Computed values

r²SCAN predicts that cubic hafnium(III) nitride (Fm-3m) (under uniaxial tension along [100], all other stress components relaxed) (remark: past the first instability in r2SCAN) has a bond distance r_Hf–N (bond with the largest elongation, ε$_{tensile}$ = 8.8%) of 2.459 Å, a bond distance r_Hf–N (bond with the largest elongation, ε$_{tensile}$ = 10%) of 2.487 Å, a bond distance r_Hf–N (bond with the largest elongation, ε$_{tensile}$ = 11%) of 2.510 Å, a bond distance r_Hf–N (bond with the largest elongation, ε$_{tensile}$ = 12.5%) of 2.544 Å and a bond distance r_Hf–N (bond with the largest elongation, ε$_{tensile}$ = 15%) of 2.601 Å.